Computed values

formula & space group & case & functional & remark & result & observed \\
\hline
In0.375Ga0.625N/In0.125Al0.875N on Mg0.125Zn0.875O(0001) & - & - & HSE06+SOC & - & conduction band offset E$_c$(In$_{0.125}$Al$_{0.875}$N) − E$_c$(In$_{0.375}$Ga$_{0.625}$N) 1.54 eV; calculated band gap E$_g$ of In$_{0.375}$Ga$_{0.625}$N 1.88 eV; calculated band gap E$_g$ of In$_{0.125}$Al$_{0.875}$N 4.15 eV & - \\
Ta2Ni3Be & P63/mmc & - & DFT-r2SCAN & - & formation energy from the elements -0.29 eV/atom & - \\
tetragonal ZrSiO$_4$(110) with a hexagonal Ru(10$\bar{1}$1) overlayer & - & - & r²SCAN+rVV10 & - & closest atomic contact across the interface 2.04 Å; interface dipole (ID) 0.0870 eV & - \\
Si/Ge heterojunction, strained to Si$_{0.78125}$Ge$_{0.21875}$ (001) & - & - & HSE06+SOC & - & conduction band offset E$_c$(Ge) − E$_c$(Si) 0.531 eV; valence band offset E$_v$(Si) − E$_v$(Ge) -0.941 eV; calculated band gap E$_g$ of Si 0.979 eV; calculated band gap E$_g$ of Ge 0.570 eV & the interface of Si with Ge: conduction band offset 0.15 eV (Si's edge is the higher, 298 K, n-n heterojunction, Ge grown on cleaved Si, current-voltage), valence band offset 0.74 eV (in size, Ge grown on Si, not strain-free) \\
film of orthorhombic Cu$_3$Sn(100) on cubic Be$_2$C(111) & - & - & r²SCAN+rVV10 with HSE06 band edges & this method failed a lab check: a barrier's change between two metals on one substrate & n-type Schottky barrier height 1.43 eV; p-type Schottky barrier height 0.476 eV & - \\
Sc5Co2Bi & P4/mmm & - & r²SCAN+rVV10 & - & magnetic moment 0.41 μ_B/atom & - \\
HfTi3Fe4Sb4 & Pm & - & DFT-r2SCAN & - & D$_{calc}$ 8.23 g cm⁻³; formation energy ΔE$_{cp}$ relative to the most competing phases 120 meV atom⁻¹; atomization energy per atom 4.37 eV/atom; total density of states (TDOS) at E$_F$ 0.35 per eV per atom & - \\
orthorhombic ScAlN$_2$(010) [wurtzite (10-10)] with a cubic SrO(100) overlayer & - & - & r²SCAN+rVV10 & - & work of separation 1.14 J/m2; closest atomic contact across the interface 2.15 Å; interface dipole (ID) -1.66 eV & - \\
rhombohedral CuAlO$_2$(01$\bar{1}$2) with a cubic LiF(100) overlayer & - & - & r²SCAN+rVV10 & - & work of separation 1.10 J/m2; closest atomic contact across the interface 1.86 Å; interface dipole (ID) -2.16 eV & - \\
MoS2 on WTeS & - & - & r²SCAN+rVV10 with HSE06 band edges & - & conduction band offset E$_c$(MoS$_2$) − E$_c$(WTeS) 0.219 eV & - \\
cubic InSb(100) with a cubic Xe(100) overlayer & - & - & r²SCAN+rVV10 & - & work of separation 0.133 J/m2; closest atomic contact across the interface 4.08 Å; interface dipole (ID) -0.215 eV & - \\
a-P$_{0.7}$La$_{0.3}$O$_{2.2}$/GaN heterojunction & - & - & DFT-r2SCAN & a learned potential made the glass & gate dielectric density 3.20 g cm⁻³; relative permittivity of the insulating film at optical frequencies 2.49 & - \\
cubic MgO(100) with a cubic ScSe(100) overlayer & - & - & r²SCAN+rVV10 & this method failed a lab check: work of separation & work of separation 0.373 J/m2 & - \\
tetragonal CaWO$_4$(001) with an orthorhombic NiSi(001) overlayer & - & - & r²SCAN+rVV10 & - & closest atomic contact across the interface 1.72 Å; interface dipole (ID) 0.436 eV & - \\
tetragonal ZnF$_2$(101) with a tetragonal Ta$_2$Ni(110) overlayer & - & - & r²SCAN+rVV10 & this method failed a lab check: work of separation & work of separation 2.40 J/m2 & - \\
R-3c AlF3(01-12) on R-3m BaTiF6(01-12) & - & - & r²SCAN+rVV10 with HSE06 band edges & - & valence band offset E$_v$(AlF$_3$) − E$_v$(BaTiF$_6$) -0.558 eV; conduction band offset E$_c$(AlF$_3$) − E$_c$(BaTiF$_6$) 3.55 eV & - \\
tetragonal InGaP$_2$(001) [zincblende (100)] with a cubic Au(100) overlayer, lattice match 4 & - & - & r²SCAN+rVV10 & - & closest atomic contact across the interface 2.46 Å; interface dipole (ID) 0.481 eV & - \\
cubic BaSnO$_3$(100) with an orthorhombic LaRh(010) overlayer, lattice match 3 & - & - & r²SCAN+rVV10 & this method failed a lab check: work of separation & work of separation 3.19 J/m2 & - \\
cubic Li$_2$Te(110) with a trigonal PtSe$_2$(0001) overlayer, lattice match 2 & - & - & r²SCAN+rVV10 & this method failed a lab check: work of separation & work of separation 0.284 J/m2 & - \\
cubic LiI(110)/TiO$_2$(101) (I4$_1$/amd) heterojunction & - & - & r²SCAN+rVV10 with HSE06 band edges & - & valence band offset E$_v$(LiI) − E$_v$(TiO$_2$) 2.44 eV; conduction band offset E$_c$(LiI) − E$_c$(TiO$_2$) 3.81 eV & - \\
Fm-3m Ir(110) on Fm-3m CoSi2(110), fit 2 & - & - & r²SCAN+rVV10 & - & work of separation 5.23 J/m2; closest atomic contact across the interface 2.37 Å; Φ(Ir) − Φ(CoSi$_2$) 0.188 eV & - \\
film of W(100) (Im$\bar{3}$m) on hexagonal AlN(10$\bar{1}$0), lattice match 2 & - & - & r²SCAN+rVV10 with HSE06 band edges & this method failed a lab check: a barrier's change between two metals on one substrate & n-type Schottky barrier height 2.15 eV; p-type Schottky barrier height 3.49 eV & - \\
cubic BaF$_2$(110)/rhombohedral GeTe(11$\bar{2}$0) heterojunction & - & - & r²SCAN+rVV10 with HSE06 band edges & - & valence band offset E$_v$(BaF$_2$) − E$_v$(GeTe) -4.36 eV; conduction band offset E$_c$(BaF$_2$) − E$_c$(GeTe) 3.77 eV & - \\
GaAs0.25Sb0.75/AlAs on In0.3125Ga0.6875As(110) & - & - & HSE06+SOC & - & conduction band offset E$_c$(AlAs) − E$_c$(GaAs$_{0.25}$Sb$_{0.75}$) 0.0601 eV; valence band offset E$_v$(GaAs$_{0.25}$Sb$_{0.75}$) − E$_v$(AlAs) 1.35 eV; calculated band gap E$_g$ of GaAs$_{0.25}$Sb$_{0.75}$ 0.480 eV; calculated band gap E$_g$ of AlAs 1.90 eV & - \\
film of cubic Ac(110) on cubic BAs(110), lattice match 3 & - & - & r²SCAN+rVV10 with HSE06 band edges & this method failed a lab check: a barrier's change between two metals on one substrate & n-type Schottky barrier height 1.29 eV; p-type Schottky barrier height 0.465 eV & - \\
Fm-3m NaCl(100) on F-43m ZnSe(100) & - & - & r²SCAN+rVV10 & - & work of separation 0.447 J/m2; closest atomic contact across the interface 2.61 Å; interface dipole (ID) -1.35 eV & - \\
P-3m1 Ta2C(0001) on Fd-3m C(111), fit 2 & - & - & r²SCAN+rVV10 & - & closest atomic contact across the interface 2.19 Å & - \\
film of orthorhombic Cu$_3$Al(001) on cubic BaTe(100) & - & - & r²SCAN+rVV10 with HSE06 band edges & this method failed a lab check: a barrier's change between two metals on one substrate & n-type Schottky barrier height 0.573 eV; p-type Schottky barrier height 1.47 eV & - \\
rhombohedral MoS$_2$(0001)/rhombohedral AlF$_3$(0001) heterojunction & - & - & r²SCAN+rVV10 with HSE06 band edges & - & valence band offset E$_v$(MoS$_2$) − E$_v$(AlF$_3$) 8.68 eV; conduction band offset E$_c$(MoS$_2$) − E$_c$(AlF$_3$) -0.651 eV & - \\
ordered CaSn$_{0.75}$Ge$_{0.25}$ & Pmm2, no. 25 & (001) surface & DFT-r2SCAN & - & surface energy γ 0.44 J/m2 & - \\
copper magnesium sulfide (Cu$_2$Mg$_9$S$_{10}$) & P$\bar{3}$m1, no. 164 & - & DFT-PBEsol & - & formation energy from the elements -1.26 eV/atom & - \\
Ta(110)/β-gallia-structured Al$_2$O$_3$(100) interface & - & - & r²SCAN+rVV10 & - & equilibrium interface separation d$_{eq}$ 2.43 Å & - \\